Computed values

1. calcium gallium oxide (CaGa2O4) (space group Ama2), p-type transport: HSE06 + SOC highest power factor over relaxation time (300 K) 5.4 ×10¹⁰ W/(m K² s), highest power factor over relaxation time (600 K) 12 ×10¹⁰ W/(m K² s), highest power factor over relaxation time (900 K) 17 ×10¹⁰ W/(m K² s)
2. barium strontium telluride (BaSr5Te6) (space group C2/m), p-type transport: r2SCAN + SOC highest power factor over relaxation time (300 K) 5.6 ×10¹⁰ W/(m K² s), highest power factor over relaxation time (600 K) 15 ×10¹⁰ W/(m K² s), highest power factor over relaxation time (900 K) 26 ×10¹⁰ W/(m K² s)
3. strontium silicide (SrSi2) (space group P4332), p-type transport: HSE06 + SOC highest power factor over relaxation time (with a coefficient of at least 100 microvolt per K, 300 K) 10 ×10¹⁰ W/(m K² s), highest power factor over relaxation time (with a coefficient of at least 100 microvolt per K, 600 K) 29 ×10¹⁰ W/(m K² s)
4. calcium zinc fluoride (CaZn2F6) (space group P-31m), conduction electrons: HSE06 + SOC highest power factor over relaxation time (300 K) 3.1 ×10¹⁰ W/(m K² s), highest power factor over relaxation time (600 K) 8.6 ×10¹⁰ W/(m K² s), highest power factor over relaxation time (900 K) 16 ×10¹⁰ W/(m K² s)
5. CuBC4N4 (space group P-43m), p-type transport: r2SCAN + SOC (remark: The holes are so heavy that they may hop rather than move in bands, which the calculation assumes) highest power factor over relaxation time (300 K) 12 ×10¹⁰ W/(m K² s), highest power factor over relaxation time (600 K) 13 ×10¹⁰ W/(m K² s), highest power factor over relaxation time (900 K) 12 ×10¹⁰ W/(m K² s)
6. Ba3Si2As4 (space group C2/c), conduction electrons: HSE06 + SOC highest power factor over relaxation time (300 K) 8.7 ×10¹⁰ W/(m K² s), highest power factor over relaxation time (600 K) 24 ×10¹⁰ W/(m K² s), highest power factor over relaxation time (900 K) 37 ×10¹⁰ W/(m K² s)
7. magnesium aluminum oxide (MgAl4O7) (space group C2/c), conduction electrons: r2SCAN + SOC highest power factor over relaxation time (300 K) 2.7 ×10¹⁰ W/(m K² s), highest power factor over relaxation time (600 K) 7.4 ×10¹⁰ W/(m K² s), highest power factor over relaxation time (900 K) 13 ×10¹⁰ W/(m K² s)
8. BiOS (space group I4/mmm), holes: r2SCAN + SOC (remark: The undoped crystal's own electrons and holes change the coefficient by 10 μV/K or more up to 10¹⁹ per cm³ at 600 K and up to 10²⁰ at 900 K, and the second set's often at heavier doping and lower temperature too. Those values hang on the gap, and on giving electrons and holes the same relaxation time. r2SCAN usually makes a gap too narrow. HSE06 gives these bands a gap of 0.92 eV) highest power factor over relaxation time (300 K) 53 ×10¹⁰ W/(m K² s), highest power factor over relaxation time (600 K) 90 ×10¹⁰ W/(m K² s), highest power factor over relaxation time (900 K) 120 ×10¹⁰ W/(m K² s)
9. MgHgSe2 (space group Pmn21), electrons: HSE06 + SOC highest power factor over relaxation time (300 K) 1.5 ×10¹⁰ W/(m K² s), highest power factor over relaxation time (600 K) 4.0 ×10¹⁰ W/(m K² s), highest power factor over relaxation time (900 K) 7.1 ×10¹⁰ W/(m K² s)
10. barium zinc hafnium sulfide (Ba2ZnHfS5) (space group Cmc21), p-type transport: HSE06 + SOC highest power factor over relaxation time (300 K) 6.7 ×10¹⁰ W/(m K² s), highest power factor over relaxation time (600 K) 15 ×10¹⁰ W/(m K² s), highest power factor over relaxation time (900 K) 22 ×10¹⁰ W/(m K² s)
11. platinum tin selenide (PtSnSe4) (space group P2/m), p-type transport: r2SCAN + SOC (remark: The undoped crystal's own electrons and holes change the coefficient by 10 μV/K or more up to 10¹⁸ per cm³ at 600 K and up to 10¹⁹ at 900 K, and the second set's often at heavier doping and lower temperature too. Those values hang on the gap, and on giving electrons and holes the same relaxation time. r2SCAN usually makes a gap too narrow. HSE06 gives these bands a gap of 0.86 eV) highest power factor over relaxation time (300 K) 5.0 ×10¹⁰ W/(m K² s), highest power factor over relaxation time (600 K) 13 ×10¹⁰ W/(m K² s), highest power factor over relaxation time (900 K) 22 ×10¹⁰ W/(m K² s)
12. Dion–Jacobson Nb3Ca2RbO10, p-type transport: r2SCAN + SOC highest power factor over relaxation time (300 K) 18 ×10¹⁰ W/(m K² s), highest power factor over relaxation time (600 K) 29 ×10¹⁰ W/(m K² s), highest power factor over relaxation time (900 K) 35 ×10¹⁰ W/(m K² s)